Computed values

Q: What does HSE06 on r2SCAN geometries give for I-doped β-Ga₂O₃ (C2/m, 2.78% of O sites substituted, 1.6×10²¹ cm⁻³) (periodic array of neutral dopants, site beside 3 Ga (1 of them tetrahedral), at the undoped r2SCAN lattice, no spin-orbit coupling) (remark: not checked against measurements; forms that distort the whole host were lower)?
A: The computed mean energy of the lowest impurity band in the gap (above the valence band edge) is 0.77 eV, the computed bottom of the lowest impurity band in the gap (above the valence band edge) is 0.62 eV, the computed top of the lowest impurity band in the gap (above the valence band edge) is 1.03 eV, the filling of the lowest impurity band in the gap is 100 %, the share on I of the lowest impurity band in the gap is 40 % and the share on I's neighbors of the lowest impurity band in the gap is 6 %.

Task: estimate the RPBE + dilute-defect thermodynamics result for Al_{Li} in intermetallic Al₃Li [#221] (remark: not checked against measurements; defects are too plentiful for the dilute model).
Answer: low-T effective defect formation energy, E_f^eff, for the on-stoichiometry crystal 0.23 eV

Task: estimate the r2SCAN+rVV10 result for tricarbonyl(trimethylenemethane)ruthenium adsorbed on a full inhibitor layer of benzoic acid (bound by PhCOOH + OH* → C7H5O2* + H2O; 0.7 per nm²) on methylated amorphous SiO2 (a model of SiOCH), with 2.8 Si-CH3 and 1.4 OH per nm² (1.45 nm² cell) (remark: one patch of a glass that a learned potential made; the slab may have a lower form).
Answer: shortest distance from the molecule's H to the surface's Si 2.93 Å, h(Ru) of the precursor above the uppermost heavy atom of the unperturbed layer -0.6 Å and total Bader charge of the adsorbed molecule -0.01 e

Task: estimate the r2SCAN result for interstitial Li (Liᵢ) diffusion in cubic aluminum arsenide (path: the lowest for long-range travel, charge +1) (remark: not checked against measurements).
Answer: diffusion energy barrier 0.69 eV, ΔV_m (> 0 if the migration barrier rises under compression) 2.3 Å3, biaxial strain sensitivity of the activation energy for migration, (001) plane, tension positive -11 meV/%, (∂E_m/∂ε)_min over orientations, uniaxial stress along [110], tension positive -14 meV/% and maximum strain derivative of the migration barrier over orientations, uniaxial stress along [110] (tensile strain positive) 3 meV/%

Q: What does optB88-vdW//rev-vdW-DF2 give for CN adsorbed on Mo(110) (remark: the same calculation in rev-vdW-DF2 missed its lab check)?
A: The ΔE_form with CH₄, NH₃ and H₂ gases as the energy reference is 0.43 eV.

Task: estimate the LDA result for rock salt ZnO with uncompensated vacancies on 4.17% of the O sites (stress-free, Zn48O46 cell) (remark: the same calculation in r2SCAN+rVV10 missed its lab check).
Answer: energy above the wurtzite phase 239.6 meV per formula unit

Task: estimate the RPBE//r2SCAN+rVV10 result for the removal of one surface atom as H2O(g) on hydroxylated β-Ga2O3(010), with 5.8 terminal OH and 5.8 bridging OH per nm², after adsorbing 0.7 HF per nm² (1.37 nm² cell) (remark: not checked against measurements; an upper bound).
Answer: energy required for removal at the least strongly held site found, any ligands being taken from the surface 0.25 eV

Task: estimate the HSE06 result for F_O in a-InGaZnO₄ (cooling rate 270 K/ps) (Fermi level at the conduction band minimum, against ½F2 and ½O2) (remark: a learned potential made the glass; not checked against measurements; some of its traps are shallow in r2SCAN, and may ionise in a larger cell).
Answer: standard deviation of the defect formation energy across sites (q = -1) 0.44 eV